{"formula": "ML ZrS2/ML Al2Se3 vdW heterostructure (Al2Se3 in the polar α-In2Se3 phase)", "case": "1×1 on 1×1 cells, the polar layer strained to fit, the polar layer's dipole away from ZrS2, which lies on its sixfold side", "xc": "HSE06 on r2SCAN+rVV10 geometries", "remark": "not checked against measurements", "valence band offset (ZrS2's edge minus the polar layer's) [eV]": -0.160, "valence band edge of ZrS2 relative to the vacuum below the polar layer [eV]": -5.089, "conduction band offset (ZrS2's edge minus the polar layer's) [eV]": -0.407, "conduction band edge of ZrS2 relative to the vacuum below the polar layer [eV]": -3.071}
{"formula": "heterobilayer with HfS2 on top of polar CuInP2Se6", "case": "√3×√3 on 1×1 cells, rotated by 30°, the polar layer strained to fit, the polar layer's dipole away from HfS2, which lies on its side without the Cu", "xc": "rev-vdW-DF2", "remark": "not checked against measurements", "valence band offset (HfS2's edge minus the polar layer's) [eV]": -0.792, "valence band edge of HfS2 relative to the vacuum below the polar layer [eV]": -6.107, "conduction band offset (HfS2's edge minus the polar layer's) [eV]": -0.603, "conduction band edge of HfS2 relative to the vacuum below the polar layer [eV]": -4.924}